DFT results

| crystal | symmetry | case | functional | result |
|---|---|---|---|---|
| GaIn<sub>2</sub>Sb<sub>3</sub> | P3m1 | (0001) in-plane biaxial strain of +2% | MACE-MPA-0 (machine-learned potential) | energy relative to the unstrained cell 7.243 meV/atom; mean in-plane stress, positive in tension 1.657 GPa |
| AlGa<sub>3</sub>PAs<sub>3</sub> | Amm2 | +1.6% strain along the [010] axis, no transverse cell relaxation | PET-OMAD-S (machine-learned potential) | energy relative to the unstrained cell 2.200 meV/atom; uniaxial stress, positive in tension 1.972 GPa |
| Sc<sub>2</sub>YN<sub>3</sub> | P-3m1 | +2% strain along the [0001] axis, no transverse cell relaxation | PET-OMat-S+D3(BJ) (machine-learned potential) | energy relative to the unstrained cell 5.761 meV/atom; uniaxial stress, positive in tension 7.522 GPa |
| Sr3Nb2TiO9 | P-3m1 | +1.5% uniaxial strain along [0001], other dimensions held | MACE-MPA-0 (machine-learned potential) | energy relative to the unstrained cell 2.364 meV/atom; uniaxial stress, positive in tension 3.790 GPa |
| Nb<sub>2</sub>LiNaO<sub>6</sub> | R3 | (0001) in-plane biaxial strain of +3.6% | GGA-PBEsol | energy relative to the unstrained cell 16.08 meV/atom; mean in-plane stress, positive in tension 6.179 GPa |
| rhombohedral perovskite GaLaO<sub>3</sub> | - | (0001) in-plane biaxial strain of -0.75% | GGA-PBEsol | energy relative to the unstrained cell 1.690 meV/atom; mean in-plane stress, positive in tension -2.824 GPa |
| ZnS | P3m1 | +6.75% shear, axes [1-100] and [11-20] | GGA-PBE | energy relative to the unstrained cell 9.803 meV/atom; shear stress 2.302 GPa |
| SnHf<sub>3</sub>O<sub>8</sub> | Pmm2 | -1% [100] uniaxial strain | GGA-PBE | energy relative to the unstrained cell 0.724 meV/atom; uniaxial stress, positive in tension -1.856 GPa |
| GaCuSeTe | Cc | (100) in-plane biaxial strain of -1% | GGA-PBE | energy relative to the unstrained cell 1.874 meV/atom; mean in-plane stress, positive in tension -1.158 GPa |
| SiGe | Pmma | -3% biaxial strain in the (100) plane, other dimensions held | rSCAN | energy relative to the unstrained cell 28.04 meV/atom; mean in-plane stress, positive in tension -7.411 GPa |
| TaW3S8 | Cm | +2% biaxial strain in the (100) plane | DFT-LDA | energy relative to the unstrained cell 12.35 meV/atom; mean in-plane stress, positive in tension 5.787 GPa |
| hexagonal Ge<sub>2</sub>Sb<sub>2</sub>Te<sub>5</sub> | P-3m1 | +2% strain along the [1-100] axis, no transverse cell relaxation | rev-vdW-DF2 | energy relative to the unstrained cell 3.015 meV/atom; uniaxial stress, positive in tension 1.581 GPa |